Computed values

When Si0.28125Ge0.71875/Si0.65625Ge0.34375 on Si0.75Ge0.25(001) is calculated with HSE06+SOC, the electron barrier from Si0.28125Ge0.71875 into Si0.65625Ge0.34375 is -0.143 eV, the hole barrier from Si0.28125Ge0.71875 into Si0.65625Ge0.34375 is 0.388 eV, the theoretical band gap of Si0.28125Ge0.71875 is 0.750 eV and the theoretical band gap of Si0.65625Ge0.34375 is 0.996 eV. When a 4H SiC(11-20)/KBr(100) [Fm-3m] junction is calculated with r2SCAN+rVV10 with HSE06 band edges, the hole barrier from SiC into KBr is 1.56 eV and the electron barrier from KBr into SiC is -0.810 eV. We ran r2SCAN+rVV10 with HSE06 band edges on a MgNb2O6(100) [Pbcn]/LaYO3(110) [Pnma] junction and found that its hole barrier from MgNb2O6 into LaYO3 is -1.09 eV and its electron barrier from LaYO3 into MgNb2O6 is -2.26 eV. When an InOF(101) [Fddd]/FeSi(110) [P213] junction is calculated with r2SCAN+rVV10 with HSE06 band edges, the hole barrier from InOF into FeSi is -2.43 eV and the electron barrier from FeSi into InOF is -0.740 eV. We ran r2SCAN+rVV10 with HSE06 band edges on a Sn2S3(101) [Pnma]/HfSe3(001) [P21/m] junction and found that its hole barrier from Sn2S3 into HfSe3 is 0.412 eV and its electron barrier from HfSe3 into Sn2S3 is 0.809 eV. When a MgO(100) [Fm-3m]/HfSiO4(110) [I41/amd] junction is calculated with r2SCAN+rVV10 with HSE06 band edges, the hole barrier from MgO into HfSiO4 is 1.79 eV and the electron barrier from HfSiO4 into MgO is 1.19 eV. When I4/mcm Zr2Si(101) on P6422 TaSi2(0001) is calculated with r2SCAN+rVV10, the work per unit area to separate the interface into two free surfaces is 3.57 J/m², the minimum distance across the interface d_min is 2.45 Å and the contact potential difference Φ(Zr2Si) − Φ(TaSi2) is -0.933 eV. We ran r2SCAN+rVV10 with HSE06 band edges on PtSe2 on ZrSe2 (remark: this method failed a lab check: barrier for holes) and found that its hole barrier from ZrSe2 into PtSe2 is -0.0891 eV. When the 2D heterostructure CdCl2/PtSSe is calculated with r2SCAN+rVV10 with HSE06 band edges (remark: this method failed a lab check: barrier for holes), the hole barrier from PtSSe into CdCl2 is 2.93 eV. We ran r2SCAN+rVV10 on Sb2Se3(100) [Pnma] covered by LiO(10-10) [P63/mmc] and found that its work per unit area to separate the interface into two free surfaces is 0.184 J/m², its minimum distance across the interface d_min is 2.52 Å and its potential step due to the interface dipole is -0.604 eV. We ran r2SCAN+rVV10 on Cu(111) [Fm-3m] covered by WB(001) [I41/amd], fit 2 and found that its work per unit area to separate the interface into two free surfaces is 4.12 J/m², its minimum distance across the interface d_min is 2.10 Å and its contact potential difference Φ(WB) − Φ(Cu) is -0.261 eV. When Fm-3m AgCl(100) on F-43m CdTe(110) is calculated with r2SCAN+rVV10, the work per unit area to separate the interface into two free surfaces is 0.405 J/m², the minimum distance across the interface d_min is 2.70 Å and the potential step due to the interface dipole is 0.0443 eV. When the 2D heterostructure YOBr/Bi2Se3 is calculated with r2SCAN+rVV10 with HSE06 band edges, the electron barrier from Bi2Se3 into YOBr is 3.26 eV. When MgPdF6(01-12) [R-3] covered by Co2Si(001) [Pnma] is calculated with r2SCAN+rVV10 (remark: this method failed a lab check: work of separation), the work per unit area to separate the interface into two free surfaces is 2.88 J/m². We ran r2SCAN+rVV10 on Lu(0001) [P63/mmc] covered by Ti2AlC(0001) [P63/mmc] and found that its work per unit area to separate the interface into two free surfaces is 3.36 J/m², its minimum distance across the interface d_min is 2.95 Å and its contact potential difference Φ(Ti2AlC) − Φ(Lu) is 1.25 eV. We ran a dielectric-dependent hybrid+SOC on KTaxSb1−xO3 (x = 0.5)/SrTiO3, (001) orientation, at the in-plane lattice constant of CaZr0.75Ti0.25O3 and found that its hole barrier from KTa0.5Sb0.5O3 into SrTiO3 is -0.865 eV, its theoretical band gap of KTa0.5Sb0.5O3 is 5.15 eV and its theoretical band gap of SrTiO3 is 3.41 eV.